Calculated properties

| Crystal | System | Theory | Remark | Net Ru growth per cycle (400 °C) [atoms/nm²] |
|---|---|---|---|---|
| thermal ALD of Ru on Ru(10-15) from Ru(EtCp)2, then H2O | doses: 10 Pa for 2 s then 100 Pa for 10 s, with 5 s purges | a mean-field microkinetic model on RPBE//rev-vdW-DF2 (worse than guessing on published processes) | this model missed its lab check; every site acts as a step edge in the model; the precursor already loosens a ligand as it lands; the model has no sink for the precursor's carbon, so any that stays limits growth; self-limited growth | 0.18 |